First-principles data

zinc blende GaAs in #216, defect pair of a vacancy on the gallium sublattice and silicon incorporated on the gallium sublattice (V_Ga–Si_Ga), charge 0, spin 1, about C1 symmetry, nucleus: As with 4 Ga at 2.45 to 2.48 Å, 4.02 Å from the atom with the most spin by hybrid DFT (HSE06) (remark: the ground state is unsure; the isotropic part lacks core polarization; in a test radical the isotropic part was over 25% off the all-electron value) => ⁷⁵As isotropic hyperfine coupling constant a_iso 15.1 MHz, ⁷⁵As dipolar hyperfine coupling A_dip (A∥ = A_iso + 2A_dip) 8.92 MHz